{"compound": "hydrogen interstitial (H_i) in low-density amorphous InGaZnO4, density 5.24 g/cc", "system": "charge -1, with H bonded to Zn at 1.83 Å, In at 1.90 Å, and 2.44 Å from the nearest O", "method": "r2SCAN", "remark": "a learned potential made the glass; this method's wavenumbers just missed their lab check", "highest harmonic wavenumber of H [cm-1]": 1279, "Bader charge of H [e]": -0.47}
{"compound": "the reaction Ir(cyclo[C(CHCH3)CHCHCHCH])(chd)* → Ir(chd)* + cyclo[C(CHCH3)CHCHCHCH]* on Ir(211)", "system": "chd: 1,3-cyclohexadiene", "method": "harmonic transition-state theory on optB88-vdW//rev-vdW-DF2", "remark": "the same calculation in rev-vdW-DF2 missed its lab check on barriers; an earlier saddle may be higher; no saddle, and the path may rise further", "log10 of the forward rate constant in s⁻¹ (200 °C)": 10.2, "log10 of the forward rate constant in s⁻¹ (300 °C)": 10.6, "log10 of the forward rate constant in s⁻¹ (400 °C)": 10.9, "log10 of the backward rate constant in s⁻¹ (300 °C, per site at unit coverages)": 5.3}